* tetragonal YCu16In8B7Se32 (space group P-4, no. 81), temperature: 300, mass of: Y, mass: 10.8: Boltzmann equation in r²SCAN, with Y's mass set to 10.8 mean lattice thermal conductivity at 300 K by the Boltzmann equation in r2SCAN, with one element's mass changed 1.01 W/(m K), lattice thermal conductivity in its best direction at 300 K by the Boltzmann equation in r2SCAN, with one element's mass changed 1.05 W/(m K), lattice thermal conductivity in its worst direction at 300 K by the Boltzmann equation in r2SCAN, with one element's mass changed 1.00 W/(m K), ratio of the best direction's lattice thermal conductivity to the worst's at 300 K by the Boltzmann equation in r2SCAN, with one element's mass changed 1.05, mean lattice thermal conductivity with one isotope of each element at 300 K by the Boltzmann equation in r2SCAN, with one element's mass changed 1.03 W/(m K), mean width of the phonons, as a share of their frequency, at 300 K by the Boltzmann equation in r2SCAN, with one element's mass changed 4.27 %
* tetragonal KHf2N3 (space group I4/mmm, no. 139), temperature: 300, mass of: K, mass: 133.0: Boltzmann equation in r²SCAN, with K's mass set to 133 mean lattice thermal conductivity at 300 K by the Boltzmann equation in r2SCAN, with one element's mass changed 20.63 W/(m K), lattice thermal conductivity in its best direction at 300 K by the Boltzmann equation in r2SCAN, with one element's mass changed 21.09 W/(m K), lattice thermal conductivity in its worst direction at 300 K by the Boltzmann equation in r2SCAN, with one element's mass changed 19.73 W/(m K), ratio of the best direction's lattice thermal conductivity to the worst's at 300 K by the Boltzmann equation in r2SCAN, with one element's mass changed 1.07, mean lattice thermal conductivity with one isotope of each element at 300 K by the Boltzmann equation in r2SCAN, with one element's mass changed 20.97 W/(m K), mean width of the phonons, as a share of their frequency, at 300 K by the Boltzmann equation in r2SCAN, with one element's mass changed 1.00 %